Calculated properties

Ta2Te3S [P3m1]; rev-vdW-DF2; cell volume per atom: 25.6 Å^3/atom
orthorhombic Fe3Co [Cmmm], (010) surface, 7.9 Å thick film; DFT-PBEsol; E_vac − EF: 4.97 eV
tetragonal MoGeSi [I4mm], (100) surface, 11.4 Å thick film; DFT (LDA); γ_surf: 2.72 J/m²
orthorhombic Si7P [Amm2], pair arrangement: intermediate; DFT-PBEsol; pair interaction energy E_int (negative values indicate attraction): 0.095 eV
2H-copper(I) gallium oxide, (11-20) surface, 5.9 Å thick film; DFT-PBEsol; valence band maximum below the vacuum level: 4.96 eV
SnGe [P63/mmc], (11-20) surface, 9.7 Å film; DFT-PBE; calculated energy band gap: 0.00 eV
tetragonal Ga2S2Te [I4_1md], neutral antisite tellurium on the sulfur sublattice (Te_S), 30 atoms/cell; HSE06@PBE; calculated widest DOS gap near the Fermi level EF: 2.447 eV; calculated energy gap between occupied and unoccupied states: 2.447 eV
tantalum(IV) carbide, (11-20)-oriented film, around 8 angstroms thick, outermost tantalum swapped out for vanadium; DFT-PBEsol; E_vac − EF: 4.02 eV
MgCd2Zn3O6 [P3m1], neutral Mg interstitial, 36-atom cell, from the pure elements; PET-OMat-S (machine-learned potential); defect formation energy: -0.67 eV
monoclinic AlGaO3; SevenNet-l3i5+D3(BJ) (machine-learned potential); cell volume per atom: 10.2 Å^3/atom
BaPbTi2O6 [P4mm], neutral Ti vacancy, 30-atom cell; DFT-HSE06; calculated energy gap between occupied and unoccupied states: 1.397 eV
Mg2HgZnTe4 [C2]; PET-OMat-S+D3(BJ) (machine-learned potential); cell volume per atom: 32.2 Å^3/atom
triclinic Sb6SeTe8 [P1], neutral tellurium vacancy (V_Te) (site 5 of 8), 30 atoms per supercell, pure elements as reference; DFT-r2SCAN (remark: doubtful: it includes the strain energy of another functional's geometry); defect formation energy: 1.16 eV
tetragonal Ba4HfZrPb2O12 [I4/mmm]; SevenNet-l3i5 (machine-learned potential); bulk modulus: 126 GPa
W3Mo2Ru [Amm2]; DFT-PBE; near-Fermi-level density of states (DOS, window half-width ≈ 0.4 eV): 0.867 states/eV per atom
Hf3TaSe8 [C2/m]; PBE+D3(BJ); lattice parameter a: 13.71 Å; length of lattice vector b: 3.634 Å; c: 12.61 Å; mass per unit volume: 8.031 g/cm^3; mean nearest-neighbor separation: 2.634 Å; β angle of the conventional unit cell: 117.4 deg
Ga2AlPAs2 [P3m1], (11-20) surface, 7.9 Å film; DFT (LDA) (remark: doubtful: it includes the strain energy of another functional's geometry); γ_surf: 0.88 J/m²
FeB-type zirconium monosilicide, (010) surface, 9.4 Å thick film; PW91 (remark: doubtful: it includes the strain energy of another functional's geometry); γ_surf: 1.77 J/m²
trigonal AuCu2 [P-3m1], (11-20) surface, 4.2 Å thick film; DFT-PBE (remark: doubtful); near-Fermi-level density of states (DOS, window half-width ≈ 0.2 eV): 0.412 states/eV per atom
Heusler TiFe2Sn [Fm-3m], niobium dopant on a titanium site (Nb_Ti), 25% Nb substitution; DFT-PBEsol; lattice parameter a: 5.986 Å; average distance from the dopant site to its 8 nearest neighbors: 2.596 Å; lattice volume change on a per-atom basis: 1.404 %
hexagonal HfTiSbP [P6_3mc], (11-20) surface, 9.3 Å thick film; PET-OMat-S (machine-learned potential); γ_surf: 1.44 J/m²
tetragonal ScZn2 [I4_1/amd], (001) surface, 11.8 Å thick film; DFT-PBE; near-Fermi-level density of states (DOS, window half-width ≈ 0.2 eV): 0.772 states/eV per atom
GaAlAs2 [P3m1], (11-20) surface, 8.0 Å film; DFT (LDA); conduction band minimum below the vacuum level: 3.98 eV
trigonal GeSi2 [P3m1], (11-20) surface, hydrogen-terminated film, 3.9 Å thick; DFT-PBE; surface energy referenced to the bulk and molecular H2: 0.179 J/m²